Simulation summary

According to r2SCAN, Al3Sc (space group No. 221) (L1₂, equal biaxial tensile strain within (111), zero stress normal to the plane) has a stiffness of the softest long-wavelength acoustic wave (at 8% biaxial strain) of 34.8 GPa and a stiffness of the softest long-wavelength acoustic wave (at 10% biaxial strain) of 21.1 GPa. According to HSE06, an O vacancy holding one H (charge 0; as H on metal; the missing O was bonded to 1 In, 1 Ga and 1 Zn; nearest metals Zn at 2.0 Å, Ga at 2.2 Å, In at 2.2 Å, Ga at 3.0 Å and Zn at 3.5 Å) in amorphous indium gallium zinc oxide with an atomic ratio of In:Ga:Zn = 2:1:1 (remark: not checked against measurements; a learned potential made the glass; the structure isn't a minimum in HSE06; a separate and much higher structure than the next lower charge's; it may ionize in a larger cell) has an energy relative to the mean of the two neighbouring charge states (positive if this form is never stable) of 2.59 eV. According to PBEsol, Ta at the Σ13 (320)[001] symmetric tilt grain boundary in fcc Cu (area per solute atom of 0.69 nm²) (remark: the same calculation in r2SCAN missed its lab check) has a segregation energy from a substitutional site in bulk Cu (negative if bound) (most stable site) of -0.81 eV. At the HSE06+D3(BJ) level, Hf replacing Mo near the interface of amorphous HfO2 on a single MoS2 layer (3.0 Å deep in single-layer MoS2 (interface 2), S-coordinated site, CN = 6) (remark: one site in one model; shallow levels aren't counted; a broken-symmetry spin state) shows a stable charge with the Fermi level at the VBM of monolayer MoS2 of 1 e and a stable charge with the Fermi level at the CBM of monolayer MoS2 of -2 e. At the PBE0-D3(BJ)//ωB97X-D3(BJ) level, the reactant complex (RC) for the insertion reaction TaCl5 + SiHCl → Ta(SiHCl2)Cl4 in the gas phase (multiplicity = 1) (remark: not checked against measurements) shows an enthalpy at 298 K relative to the separated reactants of -107.6 kJ/mol. At the RPBE level, Pt lattice diffusion in face-centred cubic Ir (remark: the same calculation in r2SCAN missed its lab check) shows an activation energy including any defect formation of 3.91 eV. According to PBEsol with a finer k-mesh on r²SCAN+rVV10 geometries, a short-circuited W(110)/HfO2(001)/W(110) capacitor with a polar Pca2_1 film (8 cation planes thick, bcc W strained to fit the film, abrupt single-domain model, polarization counted from cubic fluorite, with 1/2 O added for each outermost cation at its top interface, polarized away from the top interface) (remark: not checked against measurements; includes any change in the interface's reconstruction) has an energy change from the stoichiometric interface (relative to O2 at 0 K, uncorrected) of -3.91 eV per O added. According to RPBE//rev-vdW-DF2, an adsorbed layer of NO on Al-terminated Ni2Al3(10-11) (surface cell area 1.21 nm²) (remark: not checked against measurements; the surface itself rearranges) has a mean adsorption energy per adsorbate (negative if bound) (9.9 per nm²) of -2.49 eV and a mean adsorption energy per adsorbate (negative if bound) (10.8 per nm²) of -2.30 eV. At the DD-PBE0 on HSE06 geometries level, the Au_Si–In_Si center in Si-I (q = -1, S = 1/2, approximate Cs symmetry) shows a net spin on all the Au atoms of 0.16 electrons, a net spin on all the In atoms of 0.01 electrons and a net spin on all the Si atoms of 0.83 electrons. At the rev-vdW-DF2 level, the reaction Ti(C6H6)2* → Ti(C6H6)* + C6H6* on N/Ti-terminated TiN(100) (remark: this method missed its lab check; the path may rise further; only an estimate, as no saddle converged) shows an activation barrier from the adsorbed reactant of 2.02 eV and an energy of the transition state relative to the gas-phase reactant of 1.09 eV. At the r²SCAN+rVV10 level, one N atom on a suspended h-BN monolayer with a V_B whose 3 rim atoms are O-substituted (at the landing position) shows a distance from the sheet's mid-plane of 2.65 Å, a Bader charge of N of -0.01 e, a magnetic moment in the PAW sphere of N of 2.07 μB, a shortest distance from the guest N to the sheet's O of 3.07 Å, a largest displacement of an atom of the sheet of 0.03 Å and a net spin moment of 3 μB. At the PBEsol ΔSCF on r²SCAN+rVV10 geometries level, a Hf atom (in C6H17HfN2O; bonded to 2 N and O, and to 2 O of the surface) of the adsorbed product of the step O-Hf(NEtMe)3* + H2O → O-Hf(NEtMe)2(OH)* + HNEtMe (earlier: Hf(NEtMe)4 binds at O-H and loses NEtMe as HNEtMe) on amorphous Ta2O5 with 4.7 OH groups/nm² (adsorbed at an areal density of 0.79/nm²) (remark: its lab check passed, but had no case like this; one small patch, and a learned potential made the glass; the surface is metastable, as it has a lower form; its calibration, in a metal, may not carry over; the product may have lower forms; less sure for a transition metal in a compound) shows a core-level Hf 4f7/2 binding energy (from the vacuum level of the adsorbate-free surface, calibrated to one measured line) of 20.11 eV. According to HSE06, a V_N+OH defect near the interface of a Si3N4 layer on Si(001) (at a depth of 0.1 Å in the Si from interface 1) (remark: one site in one model; the passivant doesn't stay bonded at the defect; this method missed its lab check) has an isotropic Si-29 hyperfine coupling of the atom with the most spin (charge state -1) of -315.9 MHz. According to HSE06 on r²SCAN geometries, an O atom (bonded to 3 Ga and 1 Zn; 3.99 Å from the defect) at an O vacancy holding two H (charge +2; as one H on metal and a hydroxyl; the missing O was bonded to 2 Ga and 1 Zn; nearest metals Ga at 1.8 Å, Ga at 2.1 Å, Zn at 2.5 Å, Ga at 2.9 Å and Ga at 3.1 Å) in amorphous Ga-Zn-O with Ga:Zn = 5:1 (remark: such values missed their lab check; a learned potential made the glass) has a quadrupole coupling C_Q of ¹⁷O of -2.60 MHz. At the LC-ωPBE-D3(BJ)/SMD//B3LYP-D4 level, the wet-etch step in which H2O2 cleaves the Sc-N bond of Sc(OH)2(H2O)-NHSc(OH)2(H2O), a cluster representing ScN, in water without breaking its own O-O bond (3 additional explicit waters, etchant concentration 1 mol/L, via initial coordination of the entering group to the metal) (remark: this method missed its lab check; the metal has fewer neighbors than in many solids, so may react far more easily than its film; the metal may hold too few waters; ωB97M-V's barriers on metals are below measured ones; forms with a further bridge, which can be much lower, were left out) shows a Gibbs energy barrier at 25 °C (largest rise from the reactants or any minimum reached first, even off the path) of 55.5 kJ/mol and a log10 of the Eyring rate per bond in s⁻¹ (25 °C, 1 mol/L of etchant) of 3.1. At the DD-PBE0 on HSE06 geometries level, the Al_Si–P_Si center in hafnon (HfSiO4) (charge +1, spin 1/2, about Cs symmetry, nucleus: Hf with 8 O at 2.10 to 2.33 Å, 2.33 Å from the atom with the most spin) shows a net spin on the atom (in its Voronoi cell) of -0.009 electrons. At the rev-vdW-DF2 level, the decomposition of HCOOH* to HCOO* + H* over Ru(0001) in the presence of coadsorbed cyclopentadienyl (Cp) at 1.3 nm⁻² (surface cell area 1.59 nm²) (remark: this method missed its lab check on clean surfaces' barriers; the clean surface's cell may differ in width) shows an energy of the transition state less that on the clean surface, both relative to the gas of -0.12 eV. At the r²SCAN on HSE06 geometries level, the Be_Si–S_C center in 4H-SiC (space group No. 186) (4H polytype, charge +1, spin 1/2, on the hexagonal site of Si and the quasi-cubic site of C, about C1 symmetry, nucleus: Si with 4 C at 1.87 to 1.90 Å, 1.87 Å from the atom with the most spin) shows a net spin on the atom (in its Voronoi cell) of 0.004 electrons. According to HSE06, the Zn_Al–v_Al center in α-Al2O3 (charge -1, spin 3/2, about C1 symmetry, nucleus: Al with 6 O at 1.82 to 2.00 Å, 3.71 Å from the atom with the most spin, mean of 2 alike) (remark: the ground state is unsure) has a quadrupole coupling eQVzz/h of ²⁷Al of 3.37 MHz, a field-gradient asymmetry η of 0.51, a net spin on the atom (in its Voronoi cell) of -0.006 electrons, a net s spin on the atom (in its PAW sphere) of -0.003 electrons, a net p spin on the atom (in its PAW sphere) of -0.004 electrons and a net d spin on the atom (in its PAW sphere) of -0.001 electrons. According to rev-vdW-DF2, a bilayer of SnSSe (S-Sn-Se from the bottom) on HfSe2 in AbC BaC stacking (sites lettered from the bottom, anions in capitals, strained to a common lattice) (remark: not checked against measurements; sensitive to the choice of valence shells) has an energy relative to AbC AcB stacking of 8.24 meV per unit cell and an interlayer spacing between the facing atomic planes of 3.029 Å. At the r2SCAN level, an O atom (bonded to 1 Ga and 2 Zn; 2.82 Å from the defect) at an O vacancy holding one H (charge -1; as H on metal; the missing O was bonded to 2 Ga and 2 Zn; nearest metals Ga at 1.7 Å, Zn at 2.1 Å, Ga at 2.3 Å, Zn at 2.4 Å and Zn at 2.8 Å) in amorphous Ga-Zn-O with Ga:Zn = 1:1 (remark: not checked against measurements; a learned potential made the glass; it may ionize in a larger cell; metals trap two of the electrons; without the cell's charged background, about 0.2 eV higher per unit of positive charge; with the core hole its sign may differ) shows an initial-state O 1s binding-energy shift (relative to its element's mean in the defect-free film) of -0.67 eV and an initial-state O 1s binding-energy shift (relative to the same atom without the defect) of -0.07 eV. At the PBEsol on rescaled r²SCAN geometries level, the He_i defect in IrO2 (space group No. 136) (He dissolved from He gas into its most stable position, adjacent to 6 O and 2 Ir) (remark: not checked against measurements) shows a solution energy (without zero-point energy) of 2.01 eV and a solution energy (with zero-point energy from r2SCAN) of 2.12 eV. At the rev-vdW-DF2 level, an ordered monolayer of the alcohol C18H38O (R-OH → RO* + ½ H2, R = octadecyl) on bare Rh(111) surface (molecules packed at 4.02 per nm², 1 to a cell) (remark: this kind of calculation missed its lab check; such tilts were far too large) shows a tilt of the tails from the surface normal of 45 degrees. According to harmonic transition-state theory on RPBE//rev-vdW-DF2, the reaction SiH3CH3* → CH3* + SiH3* on Ni/Si-terminated NiSi(111) precovered with 1.9 (EtCp) per nm² (surface cell area 1.54 nm²) (remark: only an estimate, as no saddle converged; the reactant is unbound in this method, so this means little) has a log10 of the forward rate constant in s⁻¹ (200 °C) of 0.1, a log10 of the forward rate constant in s⁻¹ (300 °C) of 2.1 and a log10 of the forward rate constant in s⁻¹ (400 °C) of 3.5. At the r2SCAN level, a Ga atom (bonded to 4 O; 2.23 Å from the defect) at an O vacancy (charge +2; the missing O was bonded to 1 In and 2 Ga; nearest metals Ga at 2.1 Å, In at 2.1 Å, Ga at 2.2 Å, Ga at 2.6 Å and Ga at 3.4 Å) in amorphous In-Ga oxide (In:Ga = 1:2) (remark: not checked against measurements; a learned potential made the glass; without the cell's charged background, about 0.2 eV higher per unit of positive charge; with the core hole its sign may differ) shows an initial-state Ga 1s binding-energy shift (relative to its element's mean in the defect-free film) of 0.29 eV. According to LAK on r²SCAN geometries, an H atom (of a hydroxyl; nearest O at 0.969 and 3.08 Å; its O has In at 2.21 Å (which has 6 O), In at 2.24 Å (6 O), In at 2.25 Å (6 O); H at 1.64 Å) at two interstitial H from a split H2 (charge 0; as one H on metal and a hydroxyl; the metals nearest to either H are In at 1.7 Å, In at 2.7 Å, In at 2.8 Å, In at 2.9 Å and In at 3.2 Å) in non-crystalline In2O3 (remark: such values missed their lab check, which had only other elements; a learned potential made the glass; includes a lasting rearrangement of the glass) has a quadrupole coupling C_Q of ²H of 0.284 MHz and a field-gradient asymmetry η of 0.02. At the r2SCAN level, Ti at a Ni site of the [-111] Σ7 (321) symmetric tilt grain boundary in NiAl with the CsCl structure (area per solute atom of 0.92 nm²) (remark: not checked against measurements) shows a segregation energy from a substitutional site in bulk NiAl (negative if bound) (most stable site) of -1.19 eV. According to ωB97M(2) with measured sublimation enthalpies and rev-vdW-DF2's formation energy of the solid, the reaction 13 Al(CH3CH(CH2)CH3)3(g) + 3 [CuI]3(g) → Cu9Al4(s) + 9 Al(CH3CH(CH2)CH3)2I(g) + 21 CH3C(CH2)CH3(g) + 21/2 H2(g) (remark: the same calculation in ωB97M-V missed its lab check) has a reaction enthalpy at 298 K of 6.09 eV. At the TASK level, a Ga vacancy near the interface of pseudomorphic Al0.25Ga0.75N on GaN(0001) (3.6 Å into the GaN from interface 1, the Ga face, (0001), of GaN against Al0.25Ga0.75N, at a site bonded to 4 N) (remark: one site in one model; the defect moves or rebonds away from this site; a broken-symmetry spin state; the same calculation in HSE06 missed its lab check) shows an effective correlation energy U (charge +2) of -1.00 eV and an effective correlation energy U (charge +1) of 0.41 eV. At the r2SCAN level, an O atom (bonded to 2 Ga and 1 Zn; 3.64 Å from the defect) at an O vacancy (charge +2; the missing O was bonded to 2 Ga and 1 Zn; nearest metals Ga at 2.0 Å, Ga at 2.4 Å, Zn at 2.9 Å, Ga at 3.0 Å and Zn at 3.7 Å) in amorphous Ga-Zn-O with Ga:Zn = 2:1 (remark: not checked against measurements; a learned potential made the glass; includes a lasting rearrangement of the glass; without the cell's charged background, about 0.2 eV higher per unit of positive charge; with the core hole its sign may differ) shows an initial-state O 1s binding-energy shift (relative to its element's mean in the defect-free film) of -0.09 eV and an initial-state O 1s binding-energy shift (relative to the same atom without the defect) of -0.21 eV. According to r2SCAN, the (10-10) facet of LiNbO3 (space group No. 161) (LiNbO3-type structure, 13.3 Å slab, relaxed in the 1×1 cell, cut between atomic planes 1.13 Å apart, with O outermost on both sides, on one of the slab's two faces, for the O atom 1.07 Å below the outermost atom) (remark: a lower magnetic state may have been missed; a lower structure may be missing; may depend on the slab's thickness) has an outward displacement from the bulk site of 0.15 Å, a lateral displacement from the bulk site of 0.63 Å, a Bader charge of -1.22 e and a shortest O-Nb distance of 1.929 Å. At the PBEsol level, the band of the bend of OH bonded to two Hf (the highest in wavenumber of 5 such; one mode per cell) at the reacting site before the step O-H* + RuCp2 → O-Ru(C5H5)* + CpH on (-111) facet of monoclinic HfO2 hydroxylated to 2.3 terminal and 2.3 bridging OH sites per nm² (cell area 1.3 nm²) (remark: not checked against measurements) shows an infrared intensity (per cell, field normal to the surface) of 0.0 km/mol.